A surface O atom (bonded to 3 Hf, and to Ru of the adsorbate; 1.3 Å below the adsorbate-free surface's top heavy atom) beside intact adsorbed RuO4 on hydroxylated m-HfO2(-111) slab with 2.3 singly coordinated and 2.3 bridge-bonded OH groups per nm² of surface (coverage 0.76 per nm²) was studied in r2SCAN+rVV10, where its shortest bond length O-Hf equals 2.22 Å, its longest bond length O-Hf equals 2.29 Å and its bond length O-Ru (to the adsorbate) equals 2.14 Å.